With r2SCAN+rVV10, we obtain for Na2Y(CO3)2(OH) (No. 15) a field gradient Vzz (Y) of 4.48 ×10²¹ V/m², a field gradient's asymmetry (Y) of 0.78, a field gradient Vzz (H) of 3.98 ×10²¹ V/m², a field gradient's asymmetry (H) of 0.02, a quadrupole coupling size (H) of 0.275 MHz and a highest NQR line (H) of 0.207 MHz.
Calculations on NaV3F10 (C2/c) with r2SCAN+U yield a field gradient Vzz (Na) of -2.49 ×10²¹ V/m², a field gradient's asymmetry (Na) of 0.05, a quadrupole coupling size (Na) of 6.26 MHz and a highest NQR line (Na) of 3.13 MHz.